First-principles data

## Sc4Rh3Ge (Pmmm)
r²SCAN results
electrons per atom (filled shells, Sc 3d): 1.8
band centre from the Fermi level (filled shells, Sc 3d): -2.62 eV
electrons per atom (filled shells, Rh 4d): 8.4
band centre from the Fermi level (filled shells, Rh 4d): -2.85 eV
electrons per atom (filled shells, Ge 4s): 1.5
band centre from the Fermi level (filled shells, Ge 4s): -9.15 eV

## monoclinic NaCuTeSe3 (P2_1/m)
r2SCAN+rVV10 results
plasma frequency: 0.97 eV
rms Fermi velocity: 2.30 ×10⁵ m/s
resistivity times mean free path: 157 ×10⁻¹⁶ Ω m²
lowest plasma frequency: 0.28 eV
highest plasma frequency: 1.50 eV
resistivity times mean free path along best axis: 66.3 ×10⁻¹⁶ Ω m²

## orthorhombic LaCo4Al (Cmmm)
r²SCAN results
electrons per atom (filled shells, Al 3p): 2.5
band centre from the Fermi level (filled shells, Al 3p): -3.01 eV

## orthorhombic Y2NiAuGa4 (Amm2)
r²SCAN results
mean Bader basin volume (Y): 15.3 Å³
mean Bader basin volume (Ni): 16.9 Å³
mean Bader basin volume (Au): 24.3 Å³
mean Bader basin volume (Ga): 18.1 Å³

## Sc2Ir4AlSi3 (P-4m2)
r²SCAN results
electrons per atom (filled shells, Si 3p): 2.9
band centre from the Fermi level (filled shells, Si 3p): -4.49 eV

## Na4MgNi4O10 (P1)
HSE06 results
calculated least direct gap: 1.96 eV

## orthorhombic Pb3SnTe4 (Pmn2_1)
r2SCAN+rVV10 results
mean Bader charge (Pb): 0.72 e
mean Bader charge (Sn): 0.66 e
mean Bader charge (Te): -0.70 e

## NbBeBi (Cmcm)
r2SCAN+rVV10 results
colour CIELAB (L*): 75
colour CIELAB (a*): 0.00
colour CIELAB (b*): -1
colour CIELAB (C*): 1

## monoclinic K3LiIrO4 (C2/c)
r²SCAN results
elastic constant (C44): 16.4 GPa
elastic constant (C55): 30.5 GPa
elastic constant (C66): 12.4 GPa
elastic constant (C15): 15.2 GPa
elastic constant (C25): -10.4 GPa
elastic constant (C35): 1.4 GPa

## Sc2IrGe2 (P4/mbm)
r²SCAN results
states at the Fermi level per eV per atom of its element (Sc 3d): 0.83
states at the Fermi level per eV per atom of its element (Ir 5d): 0.42
states at the Fermi level per eV per atom of its element (Ge 4s): 0.019
states at the Fermi level per eV per atom of its element (Ge 4p): 0.12

## orthorhombic LaPdGa4 (Cmcm)
r²SCAN results
nearest neighbours (Pd–Ga): 2.44 Å
nearest neighbours (Ga–Ga): 2.61 Å
nearest neighbours (La–Ga): 2.96 Å

## monoclinic C6H6O2S (P2_1/c)
r2SCAN+rVV10 results
distance to the next valence band: 0.00 eV

## Li16Ta2ON8 (R-3)
r²SCAN results
bulk modulus: 88 GPa

## LiZnAsO4 (R3)
r²SCAN results
distance to the next valence band: 0.01 eV

## Rb2Na2P2Se6 (C2/m)
r2SCAN+rVV10 shifted to the HSE06 gap results
onset of direct absorption at 1 per μm: 3.44 eV
calculated onset above band gap: 0.46 eV
onset of direct absorption at 10 per μm: 4.10 eV
direct absorption at 589 nm: 0.00 per μm
efficiency of an ideal solar cell 0.5 μm thick by direct absorption: 1.4 %

## orthorhombic ScHf5Co6 (Cmmm)
r²SCAN results
net moment: 0.42 μB/atom